Simulation summary

With DFT-r2SCAN, we obtain for VCuIn2 [P4/mmm] a density of states within about 0.2 eV of the Fermi level of 0.386 states/eV per atom, a mean Fermi velocity of 3.983 10⁵ m/s, a shear modulus (Hill average) of 57.86 GPa, a Young's modulus (Hill average) of 148.9 GPa, an elastic constant C11 of 188.5 GPa and an elastic constant C12 of 70.43 GPa.